Simulation summary

cubic AlSc (Pm-3m, No. 221), silicon diffusion via vacancies, substituting for Al, as a complex with a vacant Al site
functional: r2SCAN meta-GGA
remark: this method missed its lab check; the whole cell distorts, so it may depend on the cell's size; an upper bound
Q at fixed vacancy concentration: 2.48 eV

hexagonal vanadium aluminium carbide (V2AlC) (P6_3/mmc, No. 194), bismuth diffusion via vacancies, substituting for Al, as a complex with a vacant Al site
functional: RPBE on r2SCAN geometries
remark: the same calculation in r2SCAN missed its lab check; may not be converged with the cell's size
Q at fixed vacancy concentration: 0.22 eV

trigonal tungsten hemicarbide (W2C) (P-31m, No. 162), bismuth diffusion via vacancies, substituting for W, as a complex with a vacant W site
functional: optB86b-vdW on r2SCAN geometries
remark: the same calculation in r2SCAN missed its lab check
Q at fixed vacancy concentration: 1.94 eV

Nb2N (P-31m), Au migration by the vacancy mechanism, on Nb's site, paired with a vacancy of Nb
functional: optB86b-vdW on r2SCAN geometries
remark: the same calculation in r2SCAN missed its lab check
Q at fixed vacancy concentration: 2.84 eV

hexagonal tantalum(III) nitride (TaN) (P-6m2, No. 187), iridium diffusion via vacancies, substituting for N, as a complex with a vacant N site
functional: RPBE on r2SCAN geometries
remark: the same calculation in r2SCAN missed its lab check
Q at fixed vacancy concentration: 2.34 eV

TiAl3 (I4/mmm), Mo migration by the vacancy mechanism, starting from Mo on Al's site and a vacancy of Al, whose lowest pair has Mo moved to Ti's site
functional: optB86b-vdW on r2SCAN geometries
remark: the same calculation in r2SCAN missed its lab check; a lower, disordered structure isn't counted; an upper bound
Q at fixed vacancy concentration: 0.82 eV

cubic AlIr (Pm-3m, No. 221), magnesium diffusion via vacancies, substituting for Al, as a complex with a vacant Al site
functional: PBEsol on r2SCAN geometries
remark: the same calculation in r2SCAN missed its lab check
Q at fixed vacancy concentration: 2.78 eV

tetragonal Al3Ru2 (I4/mmm, No. 139), gallium diffusion via vacancies, substituting for Ru, as a complex with a vacant Ru site
functional: optB86b-vdW on r2SCAN geometries
remark: the same calculation in r2SCAN missed its lab check; an upper bound
Q at fixed vacancy concentration: 2.77 eV

NiAl (Pm-3m), V migration by the vacancy mechanism, on Ni's site, paired with a vacancy of Ni
functional: PBEsol on r2SCAN geometries
remark: the same calculation in r2SCAN missed its lab check; an upper bound
Q at fixed vacancy concentration: 2.62 eV

Mo2C (Pbcn), Fe migration by the vacancy mechanism, on Mo's site, paired with a vacancy of Mo, axes a < c < b
functional: r2SCAN meta-GGA
remark: this method missed its lab check
Q at fixed vacancy concentration: 2.42 eV

hexagonal niobium disilicide (NbSi2) (P6_222, No. 180), bismuth diffusion via vacancies, substituting for Si, as a complex with a vacant Si site
functional: r2SCAN meta-GGA
remark: this method missed its lab check
Q at fixed vacancy concentration: 0.38 eV

orthorhombic molybdenum mononitride (MoN) (Pnma, No. 62), lithium diffusion via vacancies, Mo-site substitution plus Mo vacancy, b < c < a cell convention
functional: optB86b-vdW on r2SCAN geometries
remark: the same calculation in r2SCAN missed its lab check; the perfect host can distort, which makes this less sure; a structure wasn't relaxed in its final electronic state
Q at fixed vacancy concentration: 2.69 eV

cubic titanium(III) nitride (TiN) (Fm-3m, No. 225), osmium diffusion via vacancies, substituting for Ti, as a complex with a vacant Ti site
functional: optB86b-vdW on r2SCAN geometries
remark: the same calculation in r2SCAN missed its lab check
Q at fixed vacancy concentration: 3.29 eV

RuSi (Pm-3m), Ni migration by the vacancy mechanism, on Si's site, paired with a vacancy of Si
functional: optB86b-vdW on r2SCAN geometries
remark: the same calculation in r2SCAN missed its lab check; may not be converged with the cell's size
Q at fixed vacancy concentration: 2.81 eV

hexagonal AlTa2C (P6_3/mmc, No. 194), beryllium diffusion via vacancies, substituting for Al, as a complex with a vacant Al site
functional: RPBE on r2SCAN geometries
remark: the same calculation in r2SCAN missed its lab check
Q at fixed vacancy concentration: 0.72 eV

cubic platinum dialuminide (PtAl2) (Fm-3m, No. 225), rhenium diffusion via vacancies, substituting for Al, as a complex with a vacant Al site
functional: RPBE on r2SCAN geometries
remark: the same calculation in r2SCAN missed its lab check; a structure wasn't relaxed in its final electronic state
Q at fixed vacancy concentration: 1.61 eV